Compound; Case; Method; Remark; Em of the Cl–vacancy complex on Cu sites, ∥ [-101] [eV]; Em of the Cl–vacancy complex on Cu sites, ∥ [1-21] [eV]
Cl diffusion along the coincidence interface of Cu(111) with Ta-terminated rock-salt TaN(111); matched at 13:9 surface cells, rotated by 13.9°, TaN strained by -2.3% and -2.3%; r²SCAN; "this method missed its lab check; an idealized interface"; 2.01; 2.01